formula & system & method & remark & outward E$_{kin}$ of GeF after escape (estimate for 5.927 eV recoil) [eV] & outward E$_{kin}$ of GeF after escape (estimate for 7.601 eV recoil) [eV] \\
\hline
initially bare Ge(100), with buckled dimers (p(2×2)), then modified (added F: 9.4 per nm²) & recoil ejection of GeF from the surface, kick along the outward normal to the group GeF as a whole, which has 2 Ge-Ge and 2 Ge-F bonds to the surface and whose Ge lies 1.73 Å below the highest atom, 1.28 nm² cell at 0 K & r²SCAN molecular dynamics & not checked against measurements & 0.21 & 2.03 \\